Simulation summary

formula; symmetry; system; method; result
Mn3VS8; P63mc; -; r²SCAN; "V quadrupolar coupling constant C_Q (absolute value) 2.37 MHz; highest nuclear quadrupole resonance frequency of vanadium 0.507 MHz"
NaPb2AcSe4; I4/mmm; -; r2SCAN+rVV10; calculated bandgap energy 1.09 eV
Na2Fe(AsO4)(CO3); P21/m; -; r2SCAN+U shifted to the HSE06 gap; "principal refractive index at 589 nm approximately along b* 1.67; refractive index at 589 nm for light polarized almost perpendicular to the bc plane 1.68; n at 589 nm along the indicatrix axis 5° from the crystallographic c axis 1.79"
Mg3Rh2; P4/mbm; -; r²SCAN; "n(Rh 4d) per atom summed over filled states 9.0; Rh 4d-band center vs. E_F (occupied states) -2.11 eV"
La2Zr3Si4; P21/c; -; r²SCAN; "intraband plasma frequency 1.93 eV; √⟨v_F²⟩ 2.13 ×10⁵ m/s; product of resistivity and mean free path 30.4 ×10⁻¹⁶ Ω m²; min. plasma freq. 1.84 eV; maximum plasma frequency 2.02 eV; resistivity scaling figure of merit ρλ for the best axis 29.3 ×10⁻¹⁶ Ω m²"
Ba2SeS; Pmmn; -; r2SCAN+rVV10; bulk modulus B 44 GPa
HgSn3SbAs; P21/m; 121Sb nuclear gamma resonance (NGR) spectrum; r2SCAN+rVV10; "Sb isomer shift relative to InSb -1.84 mm/s; Sb quadrupole interaction eQV_zz -2.64 mm/s; EFG tensor eigenvalue V_zz for Sb 6.03 ×10²¹ V/m²; electric field gradient asymmetry η at the antimony nucleus 0.96"
BiMnSbO6; P-31c; -; r2SCAN+U; "n(Bi 6s) per atom summed over filled states 1.8; centroid of the occupied Bi 6s PDOS (E_VBM = 0) -8.38 eV; n(Bi 6p) per atom summed over filled states 1.2; centroid of the occupied Bi 6p PDOS (E_VBM = 0) -4.37 eV; n(Mn 3d) per atom summed over filled states 4.8; centroid of the occupied Mn 3d PDOS (E_VBM = 0) -4.34 eV"
CdBiSb; P3m1; -; r2SCAN+rVV10; g(E_F) 0.41 per eV per atom
Ni3P2Se8; P-3m1; -; r2SCAN+rVV10; "B/G ratio 2.10; longitudinal elastic wave velocity (v_l) 2.72 km s⁻¹; transverse sound velocity 1.47 km s⁻¹; average sound speed v_avg 1.64 km s⁻¹; characteristic Debye temperature Θ 170 K; minimum phonon thermal conductivity 0.38 W m⁻¹ K⁻¹"
KTl2NpCl8; P2/m; -; HSE; calculated bandgap energy 0.45 eV
Ag2CuAsO4; P1; -; r2SCAN+SOC; "SOC-induced valence-band spin splitting 37 meV; spin splitting of the conduction band 0.00 meV; spin-splitting strength α in the conduction band 0.12 eV Å"